Simulation summary

[r2SCAN meta-GGA] BaTiO3 (space group C2/c): vibrational Helmholtz free energy at 50 K = 60 meV/atom, vibrational Helmholtz free energy at 100 K = 57 meV/atom, vibrational Helmholtz free energy at 200 K = 45 meV/atom, vibrational Helmholtz free energy at 298 K = 25 meV/atom, vibrational Helmholtz free energy at 600 K = -74 meV/atom, vibrational Helmholtz free energy at 1000 K = -261 meV/atom
[r2SCAN meta-GGA] Dy4B6O15 (space group C2/c, monoclinic): vibrational Helmholtz free energy at 50 K = 103 meV/atom, vibrational Helmholtz free energy at 100 K = 102 meV/atom, vibrational Helmholtz free energy at 200 K = 96 meV/atom, vibrational Helmholtz free energy at 298 K = 84 meV/atom, vibrational Helmholtz free energy at 600 K = 21 meV/atom, vibrational Helmholtz free energy at 1000 K = -113 meV/atom
[r2SCAN+rVV10] WMoTeSe3 (space group P-6m2, hexagonal): vibrational Helmholtz free energy at 50 K = 34 meV/atom, vibrational Helmholtz free energy at 100 K = 31 meV/atom, vibrational Helmholtz free energy at 200 K = 14 meV/atom, vibrational Helmholtz free energy at 298 K = -14 meV/atom, vibrational Helmholtz free energy at 600 K = -141 meV/atom, vibrational Helmholtz free energy at 1000 K = -368 meV/atom
[r2SCAN+rVV10] Rb2NaPaTe4 (space group P2/m, monoclinic): vibrational Helmholtz free energy at 50 K = 15 meV/atom, vibrational Helmholtz free energy at 100 K = 6 meV/atom, vibrational Helmholtz free energy at 200 K = -26 meV/atom, vibrational Helmholtz free energy at 298 K = -71 meV/atom, vibrational Helmholtz free energy at 600 K = -252 meV/atom, vibrational Helmholtz free energy at 1000 K = -552 meV/atom
[r2SCAN meta-GGA] alpha-NaFeO2-type SrHfN2 (space group R-3m): vibrational Helmholtz free energy at 50 K = 54 meV/atom, vibrational Helmholtz free energy at 100 K = 52 meV/atom, vibrational Helmholtz free energy at 200 K = 40 meV/atom, vibrational Helmholtz free energy at 298 K = 19 meV/atom, vibrational Helmholtz free energy at 600 K = -82 meV/atom, vibrational Helmholtz free energy at 1000 K = -273 meV/atom
[r2SCAN+rVV10] NaC3H2O3N3·H2O (space group P-1, triclinic): vibrational Helmholtz free energy at 50 K = 175 meV/atom, vibrational Helmholtz free energy at 100 K = 174 meV/atom, vibrational Helmholtz free energy at 200 K = 168 meV/atom, vibrational Helmholtz free energy at 298 K = 157 meV/atom, vibrational Helmholtz free energy at 600 K = 102 meV/atom, vibrational Helmholtz free energy at 1000 K = -13 meV/atom
[r2SCAN+rVV10] Ba2BiFeS5 (space group Pnma, orthorhombic): vibrational Helmholtz free energy at 50 K = 30 meV/atom, vibrational Helmholtz free energy at 100 K = 26 meV/atom, vibrational Helmholtz free energy at 200 K = 4 meV/atom, vibrational Helmholtz free energy at 298 K = -28 meV/atom, vibrational Helmholtz free energy at 600 K = -169 meV/atom, vibrational Helmholtz free energy at 1000 K = -415 meV/atom
[r2SCAN meta-GGA] Ni5Ir (space group P-62m, hexagonal): vibrational Helmholtz free energy at 50 K = 35 meV/atom, vibrational Helmholtz free energy at 100 K = 32 meV/atom, vibrational Helmholtz free energy at 200 K = 17 meV/atom, vibrational Helmholtz free energy at 298 K = -9 meV/atom, vibrational Helmholtz free energy at 600 K = -131 meV/atom, vibrational Helmholtz free energy at 1000 K = -351 meV/atom
[r2SCAN meta-GGA] Mg3NF3 (space group Pm-3m, cubic): vibrational Helmholtz free energy at 50 K = 63 meV/atom, vibrational Helmholtz free energy at 100 K = 62 meV/atom, vibrational Helmholtz free energy at 200 K = 55 meV/atom, vibrational Helmholtz free energy at 298 K = 40 meV/atom, vibrational Helmholtz free energy at 600 K = -42 meV/atom, vibrational Helmholtz free energy at 1000 K = -208 meV/atom
[r2SCAN+rVV10] Ca2SnS4 (space group Cmmm, orthorhombic): vibrational Helmholtz free energy at 50 K = 38 meV/atom, vibrational Helmholtz free energy at 100 K = 35 meV/atom, vibrational Helmholtz free energy at 200 K = 20 meV/atom, vibrational Helmholtz free energy at 298 K = -5 meV/atom, vibrational Helmholtz free energy at 600 K = -124 meV/atom, vibrational Helmholtz free energy at 1000 K = -341 meV/atom
[r2SCAN meta-GGA] BiSc(BO3)2 (space group R-3, rhombohedral): vibrational Helmholtz free energy at 50 K = 92 meV/atom, vibrational Helmholtz free energy at 100 K = 91 meV/atom, vibrational Helmholtz free energy at 200 K = 82 meV/atom, vibrational Helmholtz free energy at 298 K = 67 meV/atom, vibrational Helmholtz free energy at 600 K = -10 meV/atom, vibrational Helmholtz free energy at 1000 K = -164 meV/atom
[r2SCAN+U] NiMn2Ti3(PO4)6 (space group R3, rhombohedral): vibrational Helmholtz free energy at 50 K = 91 meV/atom, vibrational Helmholtz free energy at 100 K = 89 meV/atom, vibrational Helmholtz free energy at 200 K = 82 meV/atom, vibrational Helmholtz free energy at 298 K = 68 meV/atom, vibrational Helmholtz free energy at 600 K = -5 meV/atom, vibrational Helmholtz free energy at 1000 K = -153 meV/atom
[r2SCAN+rVV10] Na2AuSb (space group Cmcm): vibrational Helmholtz free energy at 50 K = 19 meV/atom, vibrational Helmholtz free energy at 100 K = 12 meV/atom, vibrational Helmholtz free energy at 200 K = -17 meV/atom, vibrational Helmholtz free energy at 298 K = -58 meV/atom, vibrational Helmholtz free energy at 600 K = -227 meV/atom, vibrational Helmholtz free energy at 1000 K = -511 meV/atom
[r2SCAN+rVV10] C7H7CoNO6 (space group C2/c, monoclinic): vibrational Helmholtz free energy at 50 K = 186 meV/atom, vibrational Helmholtz free energy at 100 K = 185 meV/atom, vibrational Helmholtz free energy at 200 K = 179 meV/atom, vibrational Helmholtz free energy at 298 K = 170 meV/atom, vibrational Helmholtz free energy at 600 K = 118 meV/atom, vibrational Helmholtz free energy at 1000 K = 9 meV/atom
[r2SCAN meta-GGA] LaTa7O19 (space group P-6c2): vibrational Helmholtz free energy at 50 K = 69 meV/atom, vibrational Helmholtz free energy at 100 K = 68 meV/atom, vibrational Helmholtz free energy at 200 K = 58 meV/atom, vibrational Helmholtz free energy at 298 K = 41 meV/atom, vibrational Helmholtz free energy at 600 K = -45 meV/atom, vibrational Helmholtz free energy at 1000 K = -215 meV/atom
[r2SCAN+rVV10] C4H4O4 (space group Pc): vibrational Helmholtz free energy at 50 K = 190 meV/atom, vibrational Helmholtz free energy at 100 K = 188 meV/atom, vibrational Helmholtz free energy at 200 K = 182 meV/atom, vibrational Helmholtz free energy at 298 K = 171 meV/atom, vibrational Helmholtz free energy at 600 K = 119 meV/atom, vibrational Helmholtz free energy at 1000 K = 12 meV/atom